Calculations on a free-standing (111) slab of cubic (Fm-3m) HfO2 with 5 cation layers (NH groups replacing surface oxygen one for one, 2 per 44 Å² on each face) with LDA on r2SCAN+rVV10 geometries (remark: not checked against measurements; the film left that phase as it relaxed, and what it became depends on the search; the bare film was held to its symmetry) yield a substitution energy relative to the clean slab, per O replaced by NH, with NH3 as reactant and H2O as by-product (negative if exothermic) of 0.794 eV.

With r2SCAN+rVV10, we obtain for a slab model of the orthorhombic Pca21 Hf0.5Zr0.5O2 (001) surface (free-standing, 6 cation layers) (each surface loses 1 O per 26 Å² cell and gains 2 Cl per atom lost, polar direction c, Hf and Zr ordered in alternate layers, face polarities refer to the film as cut) (remark: not checked against measurements; the film left that phase as it relaxed, and what it became depends on the search; rough, as the bare film leaves this phase) a ΔE_rxn per O exchanged for 2 Cl (clean-slab reference, HCl consumed, H2O formed, negative if favored) of -0.953 eV.